According to optPBE-vdW, LaInSi2 (P-3m1) has a calculated band gap of 0.00 eV.

At the PBEsol level, monoclinic NiFe5 (P2/m) (remark: doubtful) shows a lowest optical phonon at the zone centre (negative if imaginary) of 125.4 cm⁻¹.

At the r2SCAN level, rhombohedral BaNiGa2 (R-3m) shows a resistivity times mean free path, ρλ (in the basal plane) of 9.636 10⁻¹⁶ Ω m² and a resistivity times mean free path, ρλ (along c) of 21.19 10⁻¹⁶ Ω m².

According to r2SCAN+SOC, In2CuGa3O6 (C2/m) (+1.5% biaxial strain in the (001) plane) has a calculated band gap of 0.00 eV.

According to r2SCAN, monoclinic BAl2N3 (Cc) (+2% biaxial strain parallel to (100), zero out-of-plane strain) has a lowest optical phonon at the zone centre (negative if imaginary) of 257.8 cm⁻¹, a mean electronic relative permittivity of 4.543 and a long-wavelength refractive index (mean over directions) of 2.131.

According to LAK, MgGaAlSe2STe (P1) has an energy of formation of -0.98 eV/atom.

At the r2SCAN level, SiGe (P63mc) (+0.5% biaxial strain in the (10-10) plane) shows an energy relative to the unstrained cell of 0.659 meV/atom and a mean in-plane stress, positive in tension of 0.987 GPa.

According to PBEsol+D3(BJ), CsRbLi4BiSb (Pmm2) has a volume of 28.5 Å³/atom.

At the LDA level, lithium niobate-type ZnGeO3 shows a calculated smallest direct gap of 1.871 eV.

At the HSE06 level, tetragonal Rb2TeBr4 (I4/mmm) shows a volume of 41.3 Å³/atom.

According to HSE06, tetragonal Sr2CuInO3S (P4/nmm) has an energy of formation of -1.91 eV/atom.

At the r2SCAN level, tetragonal Ag2CuPSe4 (I-4) shows a lattice constant a of 5.938 Å, a lattice constant c of 10.58 Å, a density of 5.573 g/cm³ and a mean distance to the nearest neighbour of 2.373 Å.

In the lab, AgGaSe2 (chalcopyrite, I-42d) shows a bulk modulus of 65 GPa. According to PBEsol, tetragonal AgGaSe2 (P42/m) has a bulk modulus of 8 GPa.

At the TASK level, PbGeSi6 (R3m) (remark: doubtful: the gap is so narrow that the bands may be crossed or inverted) shows a calculated smallest direct gap of 0.153 eV.

At the PET-OMAD-S (machine-learned potential) level, cubic MgZnAl (F-43m) shows a volume of 19.0 Å³/atom.

According to r2SCAN+D3(BJ), CdI2-type SiS2 (+1.5% axial strain in the [11-20] direction) has a mean transverse strain of -0.249 %.

At the r2SCAN level, NaBiS2 (R-3m) (on the lattice of NaBiSe2) (remark: without LO-TO splitting) shows a top optical phonon of 231 cm-1.

At the AM05+SOC level, trigonal Zn3STe2 (P3m1) shows a calculated smallest direct gap of 0.168 eV.

According to PET-MAD-S 1.6 (machine-learned potential), TiPd2Sn (I4/mmm) has an energy of formation of -0.62 eV/atom.

According to LDA, tetragonal Li2CaSiSe4 (I-4) (remark: doubtful) has a mean electron mass of 0.64 m_e.

According to PET-MAD-S 1.6 (machine-learned potential), tetragonal Ba3STe2 (I4/mmm) has a shear modulus (Hill average) of 21.03 GPa, a Young's modulus (Hill average) of 52.23 GPa, an elastic constant C11 of 60.25 GPa, an elastic constant C12 of 29.06 GPa, an elastic constant C13 of 10.77 GPa and an elastic constant C33 of 81.61 GPa.

According to PBEsol, tetragonal LuCoPO (P4/nmm) (-1.5% isotropic strain within the (001) plane) has a density of states within about 0.2 eV of the Fermi level of 0.351 states/eV per atom, a spin polarisation near the Fermi level of 33.09 %, a largest spin moment on one atom of 0.359 μB, an energy relative to the unstrained cell of 5.040 meV/atom and a mean in-plane stress, positive in tension of -3.996 GPa.

At the r2SCAN level, trigonal Sn4Si3C (P3m1) (+0.75% isotropic strain within the (0001) plane) shows a volume of 24.7 Å³/atom.

According to DD-r2SCANH, monoclinic KAgO2 (C2/c) has a calculated smallest direct gap of 4.285 eV.